Simulation summary

Na3Nd2TmTe6 in C2/m; r2SCAN+rVV10; mh* along a: 0.42 m_e; b-axis hole mass mh,b: 0.42 m_e; out-of-plane hole effective mass (⊥ ab): 2.0 m_e
Ir3La4 in I-43d, #220; r2SCAN meta-GGA; calculated electronic band gap Eg with SOC included: 0.00 eV